Computed values

Within r²SCAN, SrPb3Sb2O (Imm2) is found to have a volume of 29.0 Å³ per atom.